Mobile electrons in Zr2N2Se (P63/mmc) was studied in HSE06 + spin-orbit coupling, where its Seebeck coefficient α for a doping density of 1e+18/cm³ at 900 K equals -581 μV K⁻¹, its Seebeck coefficient α for a doping density of 1e+19/cm³ at 900 K equals -388 μV K⁻¹, its Seebeck coefficient α for a doping density of 1e+20/cm³ at 900 K equals -199 μV K⁻¹ and its Seebeck coefficient α for a doping density of 1e+21/cm³ at 900 K equals -66 μV K⁻¹. Within r2SCAN + spin-orbit coupling, hole carriers in BaAg2SiTe3Se (P1) (remark: The undoped crystal's own electrons and holes change the coefficient by 10 μV/K or more up to 10¹⁹ per cm³ at 600 K and up to 10¹⁹ at 900 K, and the second set's often at heavier doping and lower temperature too. Those values hang on the gap, and on giving electrons and holes the same relaxation time. r2SCAN usually makes a gap too narrow. HSE06 gives these bands a gap of 0.55 eV) is found to have a Seebeck coefficient α for a doping density of 1e+18/cm³ at 900 K of 39 μV K⁻¹, a Seebeck coefficient α for a doping density of 1e+19/cm³ at 900 K of 145 μV K⁻¹ and a Seebeck coefficient α for a doping density of 1e+20/cm³ at 900 K of 132 μV K⁻¹. Mobile electrons in (NH4)2SrFe(CN)6·2H2O (C2/c) was studied in r2SCAN + spin-orbit coupling (remark: The electrons are so heavy that they may hop rather than move in bands, which the calculation assumes), where its Seebeck coefficient α for a doping density of 1e+18/cm³ at 900 K equals -796 μV K⁻¹, its Seebeck coefficient α for a doping density of 1e+19/cm³ at 900 K equals -597 μV K⁻¹, its Seebeck coefficient α for a doping density of 1e+20/cm³ at 900 K equals -399 μV K⁻¹ and its Seebeck coefficient α for a doping density of 1e+21/cm³ at 900 K equals -202 μV K⁻¹. Mobile electrons in alpha-calcium pentafluoroaluminate was studied in r2SCAN + spin-orbit coupling, where its Seebeck coefficient α for a doping density of 1e+18/cm³ at 900 K equals -565 μV K⁻¹, its Seebeck coefficient α for a doping density of 1e+19/cm³ at 900 K equals -368 μV K⁻¹ and its Seebeck coefficient α for a doping density of 1e+20/cm³ at 900 K equals -181 μV K⁻¹. Holes in Ba2GaSnAs (P21/m) was studied in r2SCAN + spin-orbit coupling (remark: The undoped crystal's own electrons and holes change the coefficient by 10 μV/K or more up to 10¹⁹ per cm³ at 300 K, up to 10²⁰ at 600 K and up to 10²⁰ at 900 K, and the second set's often at heavier doping and lower temperature too. Those values hang on the gap, and on giving electrons and holes the same relaxation time. r2SCAN usually makes a gap too narrow. HSE06 gives these bands a gap of 0.22 eV), where its Seebeck coefficient α for a doping density of 1e+18/cm³ at 900 K equals 18 μV K⁻¹, its Seebeck coefficient α for a doping density of 1e+19/cm³ at 900 K equals 25 μV K⁻¹, its Seebeck coefficient α for a doping density of 1e+20/cm³ at 900 K equals 74 μV K⁻¹ and its Seebeck coefficient α for a doping density of 1e+21/cm³ at 900 K equals 38 μV K⁻¹. Within HSE06 + spin-orbit coupling, hole carriers in Y2AgP2O (C2/m) is found to have a Seebeck coefficient α for a doping density of 1e+18/cm³ at 900 K of 9 μV K⁻¹, a Seebeck coefficient α for a doping density of 1e+19/cm³ at 900 K of 127 μV K⁻¹, a Seebeck coefficient α for a doping density of 1e+20/cm³ at 900 K of 234 μV K⁻¹ and a Seebeck coefficient α for a doping density of 1e+21/cm³ at 900 K of 87 μV K⁻¹. Holes in Sr4N2S (Cmcm) was studied in r2SCAN + spin-orbit coupling (remark: The undoped crystal's own electrons and holes change the coefficient by 10 μV/K or more up to 10¹⁹ per cm³ at 900 K, and the second set's often at heavier doping and lower temperature too. Those values, of which some even have their sign reversed, hang on the gap, and on giving electrons and holes the same relaxation time. r2SCAN usually makes a gap too narrow. HSE06 gives these bands a gap of 1.32 eV), where its Seebeck coefficient α for a doping density of 1e+18/cm³ at 900 K equals -64 μV K⁻¹, its Seebeck coefficient α for a doping density of 1e+19/cm³ at 900 K equals 515 μV K⁻¹, its Seebeck coefficient α for a doping density of 1e+20/cm³ at 900 K equals 348 μV K⁻¹ and its Seebeck coefficient α for a doping density of 1e+21/cm³ at 900 K equals 169 μV K⁻¹. Mobile electrons in MgP2O6 (magnesium metaphosphate) (C2/c) was studied in r2SCAN + spin-orbit coupling, where its Seebeck coefficient α for a doping density of 1e+18/cm³ at 900 K equals -551 μV K⁻¹, its Seebeck coefficient α for a doping density of 1e+19/cm³ at 900 K equals -354 μV K⁻¹ and its Seebeck coefficient α for a doping density of 1e+20/cm³ at 900 K equals -170 μV K⁻¹. Hole carriers in In2TiO5 (indium titanate) (Cmcm) was studied in r2SCAN + spin-orbit coupling, where its Seebeck coefficient α for a doping density of 1e+18/cm³ at 900 K equals 792 μV K⁻¹, its Seebeck coefficient α for a doping density of 1e+19/cm³ at 900 K equals 593 μV K⁻¹, its Seebeck coefficient α for a doping density of 1e+20/cm³ at 900 K equals 395 μV K⁻¹ and its Seebeck coefficient α for a doping density of 1e+21/cm³ at 900 K equals 202 μV K⁻¹. Hole carriers in Zn4SeS3 (P-43m) was studied in r2SCAN + spin-orbit coupling, where its Seebeck coefficient α for a doping density of 1e+18/cm³ at 900 K equals 726 μV K⁻¹, its Seebeck coefficient α for a doping density of 1e+19/cm³ at 900 K equals 528 μV K⁻¹, its Seebeck coefficient α for a doping density of 1e+20/cm³ at 900 K equals 334 μV K⁻¹ and its Seebeck coefficient α for a doping density of 1e+21/cm³ at 900 K equals 160 μV K⁻¹. Within HSE06 + spin-orbit coupling, electrons in Ba(ClO3)2·H2O (C2/c) is found to have a Seebeck coefficient α for a doping density of 1e+18/cm³ at 900 K of -798 μV K⁻¹, a Seebeck coefficient α for a doping density of 1e+19/cm³ at 900 K of -599 μV K⁻¹, a Seebeck coefficient α for a doping density of 1e+20/cm³ at 900 K of -401 μV K⁻¹ and a Seebeck coefficient α for a doping density of 1e+21/cm³ at 900 K of -203 μV K⁻¹. Mobile electrons in CsCdBr3 (cesium cadmium tribromide) (P63/mmc) was studied in HSE06 + spin-orbit coupling, where its Seebeck coefficient α for a doping density of 1e+18/cm³ at 900 K equals -502 μV K⁻¹, its Seebeck coefficient α for a doping density of 1e+19/cm³ at 900 K equals -306 μV K⁻¹ and its Seebeck coefficient α for a doping density of 1e+20/cm³ at 900 K equals -137 μV K⁻¹. Within HSE06 + spin-orbit coupling, hole carriers in Ge3Te2Se (Pmmn) is found to have a Seebeck coefficient α for a doping density of 1e+18/cm³ at 900 K of 151 μV K⁻¹, a Seebeck coefficient α for a doping density of 1e+19/cm³ at 900 K of 305 μV K⁻¹, a Seebeck coefficient α for a doping density of 1e+20/cm³ at 900 K of 210 μV K⁻¹ and a Seebeck coefficient α for a doping density of 1e+21/cm³ at 900 K of 93 μV K⁻¹. Within HSE06, hole carriers in NaDySe2 (R-3m) is found to have a Seebeck coefficient α for a doping density of 1e+18/cm³ at 900 K of 723 μV K⁻¹, a Seebeck coefficient α for a doping density of 1e+19/cm³ at 900 K of 525 μV K⁻¹, a Seebeck coefficient α for a doping density of 1e+20/cm³ at 900 K of 331 μV K⁻¹ and a Seebeck coefficient α for a doping density of 1e+21/cm³ at 900 K of 153 μV K⁻¹. Within r2SCAN + spin-orbit coupling, electrons in Al2AsP (P-4m2) is found to have a Seebeck coefficient α for a doping density of 1e+18/cm³ at 900 K of -517 μV K⁻¹, a Seebeck coefficient α for a doping density of 1e+19/cm³ at 900 K of -324 μV K⁻¹ and a Seebeck coefficient α for a doping density of 1e+20/cm³ at 900 K of -163 μV K⁻¹. Mobile electrons in CuGaSeS (I212121) was studied in r2SCAN + spin-orbit coupling, where its Seebeck coefficient α for a doping density of 1e+18/cm³ at 900 K equals -384 μV K⁻¹, its Seebeck coefficient α for a doping density of 1e+19/cm³ at 900 K equals -204 μV K⁻¹ and its Seebeck coefficient α for a doping density of 1e+20/cm³ at 900 K equals -80 μV K⁻¹.